gas-phase dissociation VO(OiPr)3 → VO(OiPr)2 + OiPr by PBE0-D3(BJ)//ωB97X-D3(BJ) (remark: not checked against measurements) → bond dissociation energy at 0 K 3.58 eV
aluminum oxide (R-3c), cleavage through a sheet of interstitial H in the (01-12) plane, α-Al2O3-type structure, 8.2 H atoms/nm² = 2 per 2D primitive cell, no net charge, split between atomic layers 1.35 Å apart to give two O-terminated faces by r2SCAN meta-GGA (remark: on a k-mesh that may miss the band edges) → theoretical band gap (rigidly separated, far apart) 3.40 eV
gas-phase dissociative ionization e⁻ + BMe2(OAc) → BMe2 + OAc⁺ (rearranged) + 2 e⁻ by r2SCAN-D4//ωB97X-D3(BJ) (remark: not checked against measurements) → thermochemical threshold energy at 0 K 13.24 eV
the reaction CH3CHC(O)CHCHCCH* + O* → CH2CHC(O)CHCHCCH* + OH* on Mo(110) by rev-vdW-DF2 → C-H distance in the transition state (breaking bond) 1.56 Å, H-O distance in the transition state (forming bond) 1.18 Å, magnitude of the transition state's imaginary frequency (rigid slab) 1152 cm-1, net Bader charge on the adsorbate in the transition state -3.12 e, zero-point correction to the forward barrier -0.12 eV